DFT results

Within DFT (r2SCAN), rock-salt InAs (Fm-3m) (on the lattice of InP) is found to have a K0 of 115 GPa. In the lab, InAs (rock-salt, Fm-3m) shows a bulk modulus of 40.6 GPa (high-pressure phase, extrapolated to zero pressure, EDXD). Within PET-OMAD-S (machine-learned potential), Nb₃Mo₃SiGe (#146) is found to have a K0 of 198 GPa. Within DFT-PBEsol, Ca3LuNP2 (Immm) is found to have a K0 of 75 GPa. Within SevenNet-0 (machine-learned potential), Y₂Cu₂Ge (#65) is found to have a K0 of 69 GPa. Mg2Cd2Se3Te (C2) was studied in DFT-PBEsol, where its K0 equals 47 GPa. C₂N₂Se₄ (#14) was studied in rVV10, where its K0 equals 12 GPa. fcc metallic silver was studied in EAM (force field), where its K0 equals 104 GPa. When it is measured, the bulk modulus is 100.7 GPa (298 K, isothermal). W2Ru7Co (P3m1) was studied in PET-OMat-S (machine-learned potential), where its K0 equals 267 GPa. Within PET-OMat-S (machine-learned potential), HfZr₃Pb₂As₂ (#164) (P-3m1 order with 17% unlike pairs) is found to have a K0 of 92 GPa. Within SevenNet-l3i5 (machine-learned potential), YTiPd₆ (#25) is found to have a K0 of 148 GPa. Within r2SCAN+D3(BJ), 1T-Sc₂CCl₂ (#164) is found to have a K0 of 50 GPa. Within DFT-PBEsol, Ti₃Co₄Ag (#166) is found to have a K0 of 196 GPa.